| crystal | symmetry | method | result |
|---|---|---|---|
| Cs2TlCu2Br7 | I4/mmm | r2SCAN+rVV10 | nearest neighbours (Cu–Br) 2.52 Å; nearest neighbours (Tl–Br) 3.51 Å; nearest neighbours (Cs–Br) 3.61 Å |
| Y₆RuIn₂ | Pmm2 | r²SCAN | nearest neighbours (Y–Ru) 2.77 Å; nearest neighbours (Y–In) 3.27 Å |
| TaNi₃Zn₂ | P4/mmm | r²SCAN | nearest neighbours (Ni–Zn) 2.48 Å; nearest neighbours (Ta–Ni) 2.67 Å |
| FeClO₂ | P2/c | r2SCAN+U | nearest neighbours (Cl–O) 1.96 Å; nearest neighbours (Fe–O) 2.06 Å |
| NaCu₂CmF₈ | I422 | r2SCAN+U | nearest neighbours (Cu–F) 1.90 Å; nearest neighbours (Cm–F) 2.36 Å; nearest neighbours (Na–F) 2.41 Å |
| Cs₃Ca₂PbF₉ | P3̄m1 | r²SCAN | nearest neighbours (Ca–F) 2.24 Å; nearest neighbours (Pb–F) 2.43 Å; nearest neighbours (Cs–F) 3.24 Å |
| Ca₅Bi | Cmmm | r²SCAN | nearest neighbours (Ca–Bi) 3.51 Å; nearest neighbours (Ca–Ca) 3.62 Å |
| Ba₂Rh₃Bi₄ | Fmmm | r2SCAN+rVV10 | nearest neighbours (Rh–Bi) 2.71 Å; nearest neighbours (Ba–Bi) 3.59 Å |